Simulation summary

r²SCAN+rVV10 with HSE06 band edges predicts that a Ge_Te center in Bi₃SbTe₆ (R3̄m) (chemically ordered alloy, 6c position with a first shell of 3 Bi at a mean radius of 3.07 Å) (remark: unreliable, as a larger cell changes the relaxation energy greatly; this method missed its lab check on levels) has a relaxation energy (hole capture at charge +3) of 0.18 eV. r²SCAN molecular dynamics predicts that the boron recoil atom in BN (boron nitride) (h-BN structure, bonded to 3 N, 192-atom cell, 0 K, r2SCAN+rVV10 lattice parameters, PKA direction [-0.54 -0.46 1 0.4] in four-index notation, 43° off-bond, 0.8 Å impact parameter on the B atom 5.0 Å ahead) (remark: not checked against measurements; there may be one vacancy fewer) has a threshold displacement energy (for a Frenkel pair, not necessarily of the struck atom) of 31.1 eV. r²SCAN+rVV10 gives one adsorbed Al atom on an Rh(110) substrate (remark: this method missed its lab check on barriers; the slab's magnetism may be an artefact) a hopping diffusion barrier in the easiest direction of 0.221 eV, a hopping diffusion barrier in the second easiest direction of 1.433 eV and a barrier for exchange with a surface atom of 0.502 eV. G0W0@ωB97X-D3(BJ)//ωB97X-D3(BJ) predicts that gaseous TiCl3(OPh) (name: trichloro(phenoxo)titanium) (remark: not checked against measurements) has a binding energy of occupied level 19 (counted from the highest, with levels of like energy grouped) of 16.9 eV, a binding energy of occupied level 20 (counted from the highest, with levels of like energy grouped) of 18.1 eV, a binding energy of occupied level 21 (counted from the highest, with levels of like energy grouped) of 20.0 eV, a binding energy of occupied level 22 (counted from the highest, with levels of like energy grouped) of 20.4 eV, a binding energy of occupied level 23 (counted from the highest, with levels of like energy grouped) of 23.7 eV and a binding energy of occupied level 24 (counted from the highest, with levels of like energy grouped) of 24.1 eV. r²SCAN + Kubo-Greenwood on PBEsol geometries predicts that randomly placed Cu atoms on Al sites in Cu2Al3 (P-3m1) (6.0 per 100 lattice sites, or 10% of the Al sites, atoms at rest, averaged over directions) has a residual resistivity of 13.8 μΩ cm and a residual resistivity per defect concentration of 2.3 μΩ cm per % of sites. r²SCAN+rVV10 predicts that the reaction CCTBA → CO* + C11H10Co2O5* (dissociative adsorption) on clean platinum (111) surface (cell cross-section 1.07 nm² parallel to the surface) (remark: its electronic state is in doubt) has a Bader charge of the reacting Pt atom at the transition state of 0.04 e, a Bader charge of the reacting Co atom at the transition state of 0.61 e and a Bader charge of the reacting C atom at the transition state of 1.03 e. DFT-r2SCAN gives an O atom (bonded to 3 In and 1 Ga; 3.09 Å from the defect) at an O vacancy (charge 0; the missing O was bonded to 1 In and 2 Ga; nearest metals Ga at 1.5 Å, In at 2.1 Å, Ga at 2.1 Å, In at 3.0 Å and In at 3.5 Å) in In-Ga-O in the amorphous phase (In:Ga at. ratio 2:1) (remark: not checked against measurements; a learned potential made the glass; with the core hole its sign may differ) an initial-state O 1s binding-energy shift (relative to its element's mean in the defect-free film) of 0.27 eV and an initial-state O 1s binding-energy shift (relative to the same atom without the defect) of -0.05 eV. RPBE ΔSCF on r²SCAN+rVV10 geometries predicts that a C atom (bonded to H and 2 C, and to Ir of the surface; C-C 1.48 to 1.51 Å, C-surface Ir 2.10 Å; one of 2 alike) of intact adsorbed (1,3-cyclohexadiene)(methylcyclopentadienyl)iridium on bare Ir(111) slab (areal coverage of 0.98 per square nanometer) (remark: not checked against measurements; partly dissociated, with a bond stretched by over 18%) has a core-level C 1s binding-energy shift (relative to C bonded to H, 2 C and Ir in gaseous Ir(MeCp)(chd), C-C 1.42 to 1.43 Å, C-Ir 2.27 Å, after adding the adsorbate-free surface's work function) of -0.99 eV. r²SCAN-D4//ωB97X-D3(BJ) predicts that gaseous Fe(NO)2 (name: dinitrosyliron) (remark: not checked against measurements) has an adiabatic electron affinity of 1.72 eV and an anion vertical detachment energy of 1.77 eV. PBEsol on HSE06 geometries predicts that Mg on Ga's site next to N on O's site in beta-Ga2O3 (C2/m) (charge +3, spin 1/2, on the O site with 3 Ga at a mean 1.91 Å and the Ga site with 6 O at a mean 2.00 Å, about C1 symmetry, nucleus: O with 1 N at 1.34 Å, 1 Ga at 1.98 Å and 1 Mg at 2.17 Å, 1.34 Å from the atom with the most spin) has an isotropic ¹⁷O hyperfine coupling a of -15.1 MHz, an axial ¹⁷O hyperfine coupling b (A∥ = a + 2b) of -26.7 MHz, a quadrupole coupling eQVzz/h of ¹⁷O of -11.6 MHz and a net spin on the atom (in its Voronoi cell) of 0.153 electrons. r²SCAN on HSE06 geometries predicts that Au on Si's site in 4H-SiC (P63mc) (4H polytype, charge 0, spin 3/2, on the hexagonal site of Si, about C3v symmetry, nucleus: C with 3 Si at 1.85 to 1.86 Å and 1 Au at 2.12 Å, 2.12 Å from the atom with the most spin, mean of 3 alike) (remark: in a test radical the isotropic part was over 25% off the all-electron value) has an isotropic ¹³C hyperfine coupling a of 20.1 MHz and an axial ¹³C hyperfine coupling b (A∥ = a + 2b) of 10.8 MHz. rev-vdW-DF2 predicts that the band of the antisymmetric C-H stretch of CH3 bonded to N (4 modes per cell) at the reacting site after the step SiMe3* → SiMe2* + Me* (earlier: SiMe3(NMe2) dissociates at its bond to NMe2) on bare aluminum (111) substrate (cell covering 1.1 square nanometres) (remark: such values missed their lab check in r2SCAN+rVV10; the product may have lower forms) has a harmonic wavenumber (intensity-weighted mean) of 2971 cm-1.